* anti-CdI2-type Ag<sub>2</sub>F, (11-20) facet, film 4.6 angstroms in thickness: r2SCAN+SOC N(E) within ~0.2 eV of E<sub>F</sub> 0.238 states/eV per atom